{"compound": "hexagonal GeTiZr", "space_group": "P-62m, hexagonal", "method": "SevenNet-l3i5 (machine-learned potential)", "compression modulus [GPa]": 118}
{"compound": "tetragonal AuORb", "space_group": "I4/mmm, tetragonal", "method": "MACE-MPA-0 (machine-learned potential)", "compression modulus [GPa]": 29}